DFT results

At the r2SCAN level, an In atom (neighbours O at 2.06, 2.10, 2.14, 2.14 and 2.18 Å; nearest metal Zn at 3.01 Å) in amorphous 1:3:6 indium-gallium-zinc oxide (defect-free, quenched sample 7) (remark: not checked against measurements; a learned potential made the glass) shows an In 1s XPS binding energy shift (initial-state approximation) referenced to the mean of all In sites in the defect-free film of 0.03 eV.

According to r2SCAN, an In atom (bonded to 6 O; to 5 O without the defect; 3.07 Å from the defect) at an O vacancy holding one H (charge +1; as H on metal; the missing O was bonded to 4 In; nearest metals In at 2.1 Å, In at 2.3 Å, In at 2.3 Å, In at 2.5 Å and In at 3.1 Å) in amorphous 3:1:1 indium-gallium-zinc oxide (remark: not checked against measurements; a learned potential made the glass; without the cell's charged background, about 0.2 eV higher per unit of positive charge; with the core hole its sign may differ) has an In 1s XPS binding energy shift (initial-state approximation) referenced to the mean of all In sites in the defect-free film of -0.78 eV and a defect-induced initial-state shift in the In 1s binding energy of the same atom of -0.35 eV.

According to r2SCAN, an In atom (bonded to 5 O; 2.33 Å from the defect) at an O vacancy with one H 3.3 Å away (charge -1; as H on metal; the missing O was bonded to 3 In; the metals nearest to the vacant site are In at 1.4 Å, In at 1.9 Å, In at 2.3 Å, In at 3.1 Å and In at 3.8 Å) in amorphous In2O3 (remark: not checked against measurements; a learned potential made the glass; metals trap two of the electrons, and in HSE06 such forms are almost never as stable as charge +1; without the cell's charged background, about 0.2 eV higher per unit of positive charge; with the core hole its sign may differ) has an In 1s XPS binding energy shift (initial-state approximation) referenced to the mean of all In sites in the defect-free film of -0.14 eV and a defect-induced initial-state shift in the In 1s binding energy of the same atom of 0.02 eV.

At the r2SCAN level, an In atom (neighbours O at 2.13, 2.14, 2.17, 2.18, 2.19 and 2.23 Å; nearest metal Zn at 2.87 Å) in amorphous oxide of In and Zn in the atomic ratio 1:5 (defect-free, quenched sample 3) (remark: not checked against measurements; a learned potential made the glass) shows an In 1s XPS binding energy shift (initial-state approximation) referenced to the mean of all In sites in the defect-free film of -0.54 eV.

According to r2SCAN, an In atom (with a share of the trapped electrons; neighbours O at 2.10, 2.14 and 2.15 Å; nearest metal Zn at 2.63 Å; 2.47 Å from the defect) at interstitial H (charge -1; as a hydroxyl; nearest metals Zn at 2.4 Å, In at 2.5 Å, Zn at 2.7 Å, In at 2.8 Å and In at 3.0 Å) in amorphous 4:1:1 indium-gallium-zinc oxide (remark: not checked against measurements; a learned potential made the glass; it may ionize in a larger cell; metals trap two of the electrons, and in HSE06 such forms are almost never as stable as charge +1; without the cell's charged background, about 0.2 eV higher per unit of positive charge; with the core hole its sign may differ) has an In 1s XPS binding energy shift (initial-state approximation) referenced to the mean of all In sites in the defect-free film of -0.09 eV and a defect-induced initial-state shift in the In 1s binding energy of the same atom of 0.09 eV.

At the r2SCAN level, an In atom (bonded to 5 O and 1 H; to 6 O without the defect; 2.22 Å from the defect) at an O vacancy holding one H (charge +1; as H on metal; the missing O was bonded to 3 In and 1 Ga; nearest metals In at 2.1 Å, In at 2.3 Å, In at 2.3 Å, Ga at 2.4 Å and Ga at 3.7 Å) in amorphous 3:2:1 indium-gallium-zinc oxide (remark: not checked against measurements; a learned potential made the glass; without the cell's charged background, about 0.2 eV higher per unit of positive charge; with the core hole its sign may differ) shows an In 1s XPS binding energy shift (initial-state approximation) referenced to the mean of all In sites in the defect-free film of -0.44 eV and a defect-induced initial-state shift in the In 1s binding energy of the same atom of 0.25 eV.

At the r2SCAN level, an In atom (bonded to 6 O; 3.36 Å from the defect) at interstitial H (charge +1; as a hydroxyl; nearest metals Zn at 2.5 Å, In at 2.6 Å, Zn at 2.6 Å, Zn at 2.6 Å and In at 3.0 Å) in amorphous In-Zn oxide (In:Zn = 1:2) (remark: not checked against measurements; a learned potential made the glass; includes a lasting rearrangement of the glass; without the cell's charged background, about 0.2 eV higher per unit of positive charge; with the core hole its sign may differ) shows an In 1s XPS binding energy shift (initial-state approximation) referenced to the mean of all In sites in the defect-free film of -0.04 eV and a defect-induced initial-state shift in the In 1s binding energy of the same atom of -0.04 eV.

According to r2SCAN, an In atom (bonded to 6 O; 3.62 Å from the defect) at interstitial H (charge -1; as H on metal; nearest metals Zn at 1.9 Å, In at 1.9 Å, Zn at 2.1 Å, Zn at 2.2 Å and In at 3.4 Å) in amorphous In-Ga-Zn oxide (In:Ga:Zn = 2:1:3) (remark: not checked against measurements; a learned potential made the glass; usually not the lowest form at this charge; includes a lasting rearrangement of the glass; without the cell's charged background, about 0.2 eV higher per unit of positive charge; with the core hole its sign may differ) has an In 1s XPS binding energy shift (initial-state approximation) referenced to the mean of all In sites in the defect-free film of 0.16 eV and a defect-induced initial-state shift in the In 1s binding energy of the same atom of -0.05 eV.

At the r2SCAN level, an In atom (bonded to 5 O; to 6 O without the defect; 3.53 Å from the defect) at interstitial H (charge +1; as a hydroxyl; nearest metals Zn at 2.5 Å, In at 2.7 Å, Zn at 2.7 Å, In at 2.8 Å and In at 3.5 Å) in amorphous 2:1:2 indium-gallium-zinc oxide (remark: not checked against measurements; a learned potential made the glass; includes a lasting rearrangement of the glass; without the cell's charged background, about 0.2 eV higher per unit of positive charge; with the core hole its sign may differ) shows an In 1s XPS binding energy shift (initial-state approximation) referenced to the mean of all In sites in the defect-free film of 0.11 eV and a defect-induced initial-state shift in the In 1s binding energy of the same atom of -0.17 eV.

At the r2SCAN level, an In atom (with a share of the trapped electrons; neighbours O at 2.11, 2.13, 2.26, 2.42 and 2.47 Å; nearest metal In at 2.79 Å; 2.28 Å from the defect) at an O vacancy holding one H (charge -1; as H on metal; the missing O was bonded to 3 In and 1 Zn; nearest metals In at 1.8 Å, In at 2.1 Å, Zn at 2.2 Å, In at 2.3 Å and Ga at 3.2 Å) in amorphous 2:1:1 indium-gallium-zinc oxide (remark: not checked against measurements; a learned potential made the glass; it may ionize in a larger cell; metals trap two of the electrons, and in HSE06 such forms are almost never as stable as charge +1; without the cell's charged background, about 0.2 eV higher per unit of positive charge; with the core hole its sign may differ) shows an In 1s XPS binding energy shift (initial-state approximation) referenced to the mean of all In sites in the defect-free film of 0.00 eV and a defect-induced initial-state shift in the In 1s binding energy of the same atom of 0.37 eV.

At the r2SCAN level, an In atom (bonded to 4 O; 3.92 Å from the defect) at an O vacancy holding one H (charge +1; as H on metal; the missing O was bonded to 3 In; nearest metals In at 1.9 Å, In at 2.3 Å, In at 2.6 Å, Zn at 3.3 Å and Zn at 3.3 Å) in amorphous oxide of In and Zn in the atomic ratio 1:1 (remark: not checked against measurements; a learned potential made the glass; includes a lasting rearrangement of the glass; without the cell's charged background, about 0.2 eV higher per unit of positive charge; with the core hole its sign may differ) shows an In 1s XPS binding energy shift (initial-state approximation) referenced to the mean of all In sites in the defect-free film of 0.44 eV and a defect-induced initial-state shift in the In 1s binding energy of the same atom of -0.04 eV.

According to r2SCAN, an In atom (bonded to 5 O; 3.02 Å from the defect) at interstitial H (charge +1; as a hydroxyl; nearest metals Zn at 2.5 Å, Zn at 2.5 Å, In at 2.7 Å, In at 2.7 Å and In at 2.8 Å) in amorphous oxide of In and Zn in the atomic ratio 5:1 (remark: not checked against measurements; a learned potential made the glass; without the cell's charged background, about 0.2 eV higher per unit of positive charge; with the core hole its sign may differ) has an In 1s XPS binding energy shift (initial-state approximation) referenced to the mean of all In sites in the defect-free film of 0.32 eV and a defect-induced initial-state shift in the In 1s binding energy of the same atom of 0.17 eV.

According to r2SCAN, an In atom (with a share of the trapped electrons; neighbours O at 2.12, 2.16 and 2.18 Å; H at 2.01 Å; nearest metal Zn at 2.68 Å; 1.53 Å from the defect) at an O vacancy holding one H (charge -1; as H on metal; the missing O was bonded to 1 In and 3 Zn; nearest metals In at 1.5 Å, Zn at 1.8 Å, Zn at 1.9 Å, Zn at 2.2 Å and In at 3.3 Å) in amorphous oxide of In and Zn in the atomic ratio 1:3 (remark: not checked against measurements; a learned potential made the glass; it may ionize in a larger cell; metals trap two of the electrons, and in HSE06 such forms are almost never as stable as charge +1; without the cell's charged background, about 0.2 eV higher per unit of positive charge; with the core hole its sign may differ) has an In 1s XPS binding energy shift (initial-state approximation) referenced to the mean of all In sites in the defect-free film of 0.35 eV and a defect-induced initial-state shift in the In 1s binding energy of the same atom of 0.36 eV.

According to r2SCAN, an In atom (bonded to 4 O and 1 H; to 6 O without the defect; 1.77 Å from the defect) at an O vacancy holding one H (charge -1; as H on metal; the missing O was bonded to 1 In, 1 Ga and 2 Zn; nearest metals Zn at 1.3 Å, Ga at 1.9 Å, Zn at 1.9 Å, In at 2.6 Å and Ga at 3.2 Å) in InGaZnO4 quenched into the amorphous state at 3 K ps⁻¹ (remark: not checked against measurements; a learned potential made the glass; it may ionize in a larger cell; metals trap two of the electrons, and in HSE06 such forms are almost never as stable as charge +1; without the cell's charged background, about 0.2 eV higher per unit of positive charge; with the core hole its sign may differ) has an In 1s XPS binding energy shift (initial-state approximation) referenced to the mean of all In sites in the defect-free film of -0.12 eV and a defect-induced initial-state shift in the In 1s binding energy of the same atom of -0.09 eV.

According to r2SCAN, an In atom (bonded to 5 O; 3.65 Å from the defect) at interstitial H (charge +1; as a hydroxyl; nearest metals Ga at 2.5 Å, In at 2.7 Å, In at 2.9 Å, Zn at 3.1 Å and Ga at 3.1 Å) in amorphous 2:3:1 indium-gallium-zinc oxide (remark: not checked against measurements; a learned potential made the glass; without the cell's charged background, about 0.2 eV higher per unit of positive charge; with the core hole its sign may differ) has an In 1s XPS binding energy shift (initial-state approximation) referenced to the mean of all In sites in the defect-free film of 0.01 eV and a defect-induced initial-state shift in the In 1s binding energy of the same atom of 0.08 eV.

At the r2SCAN level, an In atom (neighbours O at 2.11, 2.16, 2.17 and 2.21 Å; H at 1.77 Å; nearest metal Zn at 2.98 Å; 1.77 Å from the defect) at an O vacancy holding two H (charge 0; as two H on metals; the missing O was bonded to 1 In and 2 Zn; nearest metals Zn at 1.9 Å, In at 2.1 Å, Zn at 2.1 Å, Zn at 2.8 Å and Zn at 3.0 Å) in amorphous 5:1:6 indium-gallium-zinc oxide (remark: not checked against measurements; a learned potential made the glass; includes a lasting rearrangement of the glass; with the core hole its sign may differ) shows an In 1s XPS binding energy shift (initial-state approximation) referenced to the mean of all In sites in the defect-free film of 0.10 eV and a defect-induced initial-state shift in the In 1s binding energy of the same atom of 0.20 eV.

According to r2SCAN, an In atom (bonded to 5 O; 2.26 Å from the defect) at an O vacancy (charge +2; the missing O was bonded to 2 In and 2 Zn; nearest metals Zn at 1.8 Å, In at 2.3 Å, In at 2.3 Å, Zn at 2.8 Å and Ga at 3.3 Å) in amorphous 1:1:2 indium-gallium-zinc oxide (remark: not checked against measurements; a learned potential made the glass; without the cell's charged background, about 0.2 eV higher per unit of positive charge; with the core hole its sign may differ) has an In 1s XPS binding energy shift (initial-state approximation) referenced to the mean of all In sites in the defect-free film of 0.31 eV and a defect-induced initial-state shift in the In 1s binding energy of the same atom of -0.02 eV.

According to r2SCAN, an In atom (bonded to 6 O; 3.36 Å from the defect) at an O vacancy holding two H (charge 0; as two H on metals; the missing O was bonded to 1 In and 2 Zn; nearest metals Zn at 2.0 Å, In at 2.0 Å, Zn at 2.3 Å, In at 3.2 Å and Ga at 3.5 Å) in amorphous 3:1:2 indium-gallium-zinc oxide (remark: not checked against measurements; a learned potential made the glass; with the core hole its sign may differ) has an In 1s XPS binding energy shift (initial-state approximation) referenced to the mean of all In sites in the defect-free film of 0.19 eV and a defect-induced initial-state shift in the In 1s binding energy of the same atom of -0.03 eV.

According to r2SCAN, an In atom (bonded to 6 O; 3.87 Å from the defect) at an O vacancy (charge 0; the missing O was bonded to 1 In and 3 Ga; nearest metals Ga at 1.6 Å, Ga at 1.7 Å, Ga at 2.3 Å, In at 2.7 Å and Ga at 3.2 Å) in amorphous oxide of In and Ga in the atomic ratio 1:2 (remark: not checked against measurements; a learned potential made the glass; with the core hole its sign may differ) has an In 1s XPS binding energy shift (initial-state approximation) referenced to the mean of all In sites in the defect-free film of -0.39 eV and a defect-induced initial-state shift in the In 1s binding energy of the same atom of 0.00 eV.

At the r2SCAN level, an In atom (bonded to 5 O; to 6 O without the defect; 2.77 Å from the defect) at an O vacancy holding one H (charge +1; as H on metal; the missing O was bonded to 4 In; nearest metals In at 2.1 Å, In at 2.2 Å, In at 2.4 Å, In at 2.8 Å and Zn at 3.7 Å) in amorphous oxide of In and Zn in the atomic ratio 2:1 (remark: not checked against measurements; a learned potential made the glass; the structure isn't a minimum in HSE06; without the cell's charged background, about 0.2 eV higher per unit of positive charge; with the core hole its sign may differ) shows an In 1s XPS binding energy shift (initial-state approximation) referenced to the mean of all In sites in the defect-free film of 0.00 eV and a defect-induced initial-state shift in the In 1s binding energy of the same atom of -0.02 eV.

According to r2SCAN, an In atom (bonded to 6 O; 3.97 Å from the defect) at an O vacancy holding two H (charge +2; as one H on metal and a hydroxyl; the missing O was bonded to 2 In and 2 Zn; nearest metals In at 1.9 Å, Zn at 2.1 Å, Zn at 2.2 Å, In at 2.6 Å and Zn at 3.7 Å) in amorphous 5:1:3 indium-gallium-zinc oxide (remark: not checked against measurements; a learned potential made the glass; without the cell's charged background, about 0.2 eV higher per unit of positive charge; with the core hole its sign may differ) has an In 1s XPS binding energy shift (initial-state approximation) referenced to the mean of all In sites in the defect-free film of -0.12 eV and a defect-induced initial-state shift in the In 1s binding energy of the same atom of 0.08 eV.